Simulation summary

* Hf₂Pd₂InSb (001) in I-42d, half a plane of Pd termination above Hf₂InSb: r2SCAN meta-GGA work function φ 3.86 eV
* ordered Mg₀.₅Cd₀.₂₅Zn₀.₂₅O in I-42m, lithium incorporated on the cadmium sublattice, Δμ at the growth limit of lowest defect ΔH_f: r²SCAN with HSE06 band edges (remark: further charges may be stable) energy of formation for net charge +1 with the electron chemical potential at the VBM 2.21 eV, energy of formation for net charge 0 with the electron chemical potential at the VBM 1.39 eV, energy of formation for net charge -1 with the electron chemical potential at the VBM 2.56 eV
* InGaZnO₄ in P2/m, defect pair of nitrogen incorporated on the oxygen sublattice and nitrogen incorporated on the oxygen sublattice, ordered alloy structure: PBE0 (remark: N_O–N_O(+4) can rearrange into a lower defect; N_O–N_O(+4) may not be converged; N_O(+4) may not be converged) E_b ((N_{O}-N_{O})•••• from N_{O}× + N_{O}••••, positive = bound) 3.25 eV
* SrCa₈As₆ in R-3, carbon incorporated on the arsenic sublattice: r²SCAN+rVV10 with HSE06 band edges (1+/0) charge transition level above the VBM 0.21 eV, (1+/0) charge transition level below the CBM 1.84 eV, (0/1−) charge transition level above the VBM 0.94 eV, (0/1−) charge transition level below the CBM 1.11 eV